DFT results

Calculations on Ag<sub>3</sub>Ni (space group Pm-3m) (at the lattice parameters of PtAg<sub>3</sub>) with DFT (PBEsol) (remark: doubtful) yield a near-Fermi-level density of states (DOS, window half-width ≈ 0.2 eV) of 0.535 states/eV per atom and a mean carrier speed at the Fermi energy of 4.630 10⁵ m/s.

Calculations on N<sub>3</sub>NbTiV (space group Imm2) (uniaxially strained by +3% along [100], zero transverse strain) with DFT (PBE) yield a near-Fermi-level density of states (DOS, window half-width ≈ 0.2 eV) of 0.610 states/eV per atom, a near-E<sub>F</sub> spin polarization of 22.42 %, a maximum local spin moment of 0.991 μB, an E<sub>strain</sub> of 11.96 meV atom⁻¹ and an axial stress under uniaxial loading (tensile positive) of 12.46 GPa.